Calculated properties

Sr2CoO4 (space group I4/mmm)
functional: r2SCAN
density: 5.54 g/cc
energy relative to competing phases: 18 meV atom⁻¹
cohesion energy: 5.11 eV atom⁻¹
DOS at the Fermi level: 0.29 per eV per atom

PbTiO3 (space group Pbam), (021) surface
functional: band alignment (HSE06, as a correction to r²SCAN)
remark: about 0.3 eV more on a face of like energy; the crystal distorts in a learned potential
HSE06 conduction band offset relative to GaAs: -0.03 eV
HSE06 limiting barrier height from GaAs at the most stable surface: -0.03 eV

Co25 Ru4 (space group No. 217), Ir at infinite dilution
functional: r2SCAN
solution energy of Ir relative to its pure element: -0.31 eV
heat of solution of iridium at its solubility limit: -0.08 eV
change in supercell volume due to one Ir atom: 0.1 Å^3

As1 O5 P1(001) slab (space group No. 19)
functional: r2SCAN
surface formation energy: 0.82 J m-2

ordered HgGe₀.₅Si₀.₅P₂ (space group No. 82)
functional: HSE06 with spin-orbit coupling where it matters, averaged at 300 K, over all directions
HSE06 mean hole effective mass mh*: 0.35 m_e

Fe1 Sb3 Zr5 (space group No. 193)
functional: r2SCAN
formation energy: -0.70 eV atom⁻¹

Ag2Ga2Te3Se (space group C2), (101) surface
functional: r²SCAN+rVV10
surface formation energy: 0.43 J m-2

Sm2Ir2Ga (space group Immm), (001) surface
functional: r2SCAN
surface formation energy: 1.12 J m-2